Simulation summary

pristine W(110), MoCl5 adsorbed on a full inhibitor layer of diethyl sulfide (bound by Et2S → C2H5S* + C2H5*; 2.7 per nm²), less one molecule per cell,, 1.48 nm² cell by optB88-vdW//r2SCAN+rVV10 (remark: not checked against measurements; the inhibitors move aside, over an unknown barrier) → molecular adsorption energy (negative if bound) -5.79 eV
amorphous SiO2 with 4.1 OH per nm², bis(ethylcyclopentadienyl)ruthenium adsorbed on a full inhibitor layer of hexamethyldisilazane (bound by SiMe3(NHSiMe3) + H* → SiC3H9* + SiC3H11N; 2.8 per nm²), 1.45 nm² cell by HSE06-D3(BJ)//r2SCAN+rVV10 (remark: not checked against measurements; one patch of a glass that a learned potential made; the slab has a lower form) → molecular adsorption energy (negative if bound) -0.61 eV
non-crystalline Al2O3 with 7.2 surface OH groups per square nanometer, MoF6 adsorbed on a full inhibitor layer of acetic acid (bound by AcOH + OH* → C2H3O2* + H2O; 5.4 per nm²), less one molecule per cell,, 1.11 nm² cell by optB88-vdW//r2SCAN+rVV10 (remark: not checked against measurements; one patch of a glass that a learned potential made; the reference layer relaxed to a lower form; the slab has a lower form) → molecular adsorption energy (negative if bound) -0.65 eV
non-crystalline Si3N4 with 4.3 surface NH2 and 4.3 surface NH per square nanometer, RuO4 adsorbed on a full inhibitor layer of hexafluoroacetylacetone (enol) (bound by Hhfac + NH2* → C5HO2F6* + NH3; 1.7 per nm²), 1.16 nm² cell by optB88-vdW//r2SCAN+rVV10 (remark: not checked against measurements; one patch of a glass that a learned potential made; the slab has a lower form) → molecular adsorption energy (negative if bound) -0.56 eV
TiN (100), bare, tricarbonyl(1,3-cyclohexadiene)ruthenium adsorbed on a full inhibitor layer of butylphosphonic acid (bound by BuPO3H2 → PC4H10O3* + ½ H2; 5.6 per nm²), 1.78 nm² cell by r2SCAN+rVV10 (remark: not checked against measurements; its electronic state is in doubt) → molecular adsorption energy (negative if bound) -0.37 eV
non-crystalline HfO2 with 6.7 surface OH groups per square nanometer, H2O adsorbed on a full inhibitor layer of butylamine (bound by BuNH2 + OH* → C4H10N* + H2O; 4.2 per nm²), 1.19 nm² cell by HSE06-D3(BJ)//r2SCAN+rVV10 (remark: r2SCAN+rVV10 missed its lab check on layers' densities and losses; one patch of a glass that a learned potential made) → molecular adsorption energy (negative if bound) -0.79 eV
pristine Ru(0001), (cyclopentadienyl)tris(dimethylamido)hafnium adsorbed on a full inhibitor layer of butanal (bound by butanal → C4H7O* + ½ H2; 3.8 per nm²), less one molecule per cell,, 1.57 nm² cell by rev-vdW-DF2//r2SCAN+rVV10 (remark: not checked against measurements; the inhibitors move aside, over an unknown barrier) → molecular adsorption energy (negative if bound) -0.74 eV
bare C54-TiSi2(001) slab, tetrakis(tert-butoxo)hafnium adsorbed, 1.57 nm² cell by RPBE//r2SCAN+rVV10 (remark: not checked against measurements; the slab has a lower form) → molecular adsorption energy (negative if bound) 0.69 eV
bare Cu(111), HfCl4 adsorbed on a full inhibitor layer of ethanethiol (bound by EtSH → C2H5S* + ½ H2; 6.1 per nm²), 1.48 nm² cell by optB88-vdW//r2SCAN+rVV10 (remark: not checked against measurements) → molecular adsorption energy (negative if bound) -0.42 eV